According to rev-vdW-DF2, MoCp2Cl2 adsorbed on Mo(110) precovered with 11.4 Si per nm² (1.75 nm² cell) (remark: this method missed its lab check on clean surfaces; the surface itself rearranges; an adsorbed state may be short-lived; it may split as it lands; the clean surface was searched harder than the layer; it binds differently on the clean surface) has a change in adsorption energy relative to the clean surface (positive = weaker binding) of 2.11 eV. According to optB88-vdW//rev-vdW-DF2, NO on Rh(111) with 1.9 preadsorbed MeCp ligands per nm² (1.57 nm² cell) (remark: the same calculation in rev-vdW-DF2 missed its lab check on clean surfaces; the clean surface's cell may differ in width) has a change in adsorption energy relative to the clean surface (positive = weaker binding) of -0.12 eV. According to rev-vdW-DF2, SiH2CH3 adsorbed on Si-terminated CoSi2(111) precovered with 3.4 (EtCp) per nm² (1.49 nm² cell) (remark: this method missed its lab check on clean surfaces; the layer has a lower arrangement that the search missed; the clean surface's cell may differ in width) has a change in adsorption energy relative to the clean surface (positive = weaker binding) of 0.42 eV. According to r²SCAN+rVV10//rev-vdW-DF2, NH<sub>3</sub> on Ru(10-15) in the presence of preadsorbed EtCp (1.8 ligands/nm²) (1.69 nm² cell) (remark: the same calculation in rev-vdW-DF2 missed its lab check on clean surfaces; the clean surface's cell may differ in width) has a change in adsorption energy relative to the clean surface (positive = weaker binding) of 0.39 eV. At the r²SCAN+rVV10//rev-vdW-DF2 level, IrCl₃ on IrSi(011) (axes b < a < c), Si termination, precovered with 7.6 Cl per nm² (1.57 nm² surface supercell) (remark: the same calculation in rev-vdW-DF2 missed its lab check on clean surfaces; the layer rearranges into a higher form than its reference, and a lower one may exist; an adsorbed state may be short-lived; a bond is so stretched that an adsorbate may be little more than its pieces; it may split as it lands) shows a change in adsorption energy relative to the clean surface (positive = weaker binding) of 2.45 eV.